Computed values

Within r2SCAN on HSE06 geometries, an O–H defect pair (O_{N}–H_{i}) in hexagonal boron nitride (at the measured lattice, charge +1, spin 1/2, about Cs symmetry, nucleus: N with 3 B at 1.44 to 1.46 Å, 2.16 Å from the atom with the most spin, mean of 2 alike) is found to have an e²Qq/h (¹⁴N) of 0.74 MHz and an atomic spin population (Voronoi partitioning) of 0.138 electrons.

Within r2SCAN on HSE06 geometries, Ir at an interstitial site in beta-trisilicon tetranitride (charge -2, spin 1/2, about C3h symmetry, nucleus: N with 3 Si at 1.73 to 1.75 Å, 5.42 Å from the atom with the most spin, mean of 6 alike) (remark: this charge is never the stable one) is found to have an e²Qq/h (¹⁴N) of -2.38 MHz and an atomic spin population (Voronoi partitioning) of 0.002 electrons.